Simulation summary

At the anisotropic Eliashberg theory in r2SCAN level, rhombohedral TiNbC$_2$ [#166] shows a superconducting temperature by anisotropic Eliashberg theory in r2SCAN of 5.4 K.